With PBEsol, we obtain for t-Hf0.5Zr0.5O2:Al (P42/nmc) with 6.25% Al on the cation sublattice and 1.56% charge-compensating V_O on the O sublattice (in-plane cell vectors of the polar phase's (111) plane scaled by -3% biaxial strain, own orientation of lowest energy, one special quasi-random Hf15Zr15Al2O63 cell) (remark: the same calculation in r2SCAN+rVV10 missed its lab check; the tetragonal cell is distorted, and is tetragonal only on average) an energy relative to the antipolar Pbca film of -48.6 meV per formula unit.
Calculations on t-Hf0.5Zr0.5O2:Ga (P42/nmc) with 6.25% Ga on the cation sublattice and 1.56% charge-compensating V_O on the O sublattice (in-plane cell vectors of the polar phase's (111) plane scaled by -3% biaxial strain, own orientation of lowest energy, one special quasi-random Hf15Zr15Ga2O63 cell) with LDA (remark: the same calculation in r2SCAN+rVV10 missed its lab check; the tetragonal cell is distorted, and is tetragonal only on average) yield an energy relative to the antipolar Pbca film of -46.9 meV per formula unit.